Calculated properties

Ca4Bi4O8IBr3 [Cm] / MACE-MPA-0+D3(BJ) (machine-learned potential) / V/N 20.4 A^3/atom
TiPtS2Te2 [P1] / rev-vdW-DF2 (remark: doubtful: it relaxed to a cell whose proportions differ from the given one's by over 8%) / V/N 22.3 A^3/atom
HfTiAu2 [C2/m] / PBEsol / V/N 17.7 A^3/atom
LaAgO [P4/nmm] / r2SCAN / V/N 21.3 A^3/atom
Fe2Co3Al [P2/m] / MACE-MPA-0 (machine-learned potential) / V/N 11.7 A^3/atom
Mg3ZnC4N8 [R-3m] / PBEsol / V/N 10.8 A^3/atom
Mo3Co [Pm-3n] / SevenNet-0 (machine-learned potential) / V/N 14.8 A^3/atom
Co2NiPt7Cu6 [P1] / PBEsol / V/N 12.9 A^3/atom